Simulation summary

[DFT-HSE06] PtCu2Al4 (C2/m), on the lattice of CoCu2Al4: calculated band gap = 0.0 eV
[HSE06+D3(BJ)] C2H4N2S2 (P21/c, #14), 1 GPa: calculated band gap = 3.2 eV
[EV93] ordered GeSe0.5Te0.5 (Cm, #8), biaxial ε∥ = +1.5%, (001) plane: calculated band gap = 0.5 eV
[DD-RSH-CAM] Rb2SnPo2 (Ibam, #72): calculated band gap = 1.4 eV